Simulation summary

* CaAu₄Sn (F-43m): r2SCAN meta-GGA elastic constant C11 126 GPa, elastic constant C12 88.0 GPa, elastic constant C44 36.5 GPa
* Hf₃Ti₃GeSi₂ (P-62m): r2SCAN meta-GGA average volume per atom 17.3 A^3/atom
* Gd₂YNi₃Al₃ (Amm2): r2SCAN meta-GGA computed VBM–CBM gap 0.00 eV
* RbPaNb₂O₈ (P-3m1): r2SCAN meta-GGA density-of-states mass of conduction electrons 25 mₑ, conduction band effective density of states Nc at 300 K 3.1e+21 cm^-3, energy separation to the next conduction band 0.19 eV, hole mass 3.8 mₑ, hole DOS mass mdh 9.1 mₑ, effective density of states in the valence band at 300 K 6.9e+20 cm^-3
* LuOsB2 (Pnma): r2SCAN meta-GGA (remark: metallic, and in good metals electrons carry most of the heat) bulk modulus divided by modulus of rigidity 1.62, vl 5.58 km/s, sound velocity vT (shear mode) 3.25 km/s, mean acoustic wave velocity 3.60 km/s, Debye temperature θD 470 K, κ_min 1.3 W/(m K)
* Cs2Li2NiF6 (C2/m): r2SCAN+U average volume per atom 14.8 A^3/atom
* FeCl₂·2H₂O (C2/m): r2SCAN+U+rVV10 density-of-states mass of conduction electrons 11 mₑ, conduction band effective density of states Nc at 300 K 9.7e+20 cm^-3, gap to the next-higher conduction band in the same spin channel 0.21 eV, hole mass 20 mₑ, hole DOS mass mdh 21 mₑ, effective density of states in the valence band at 300 K 2.4e+21 cm^-3
* FePd₈Zn₂ (Immm): r2SCAN meta-GGA m(Fe) 3.58 μB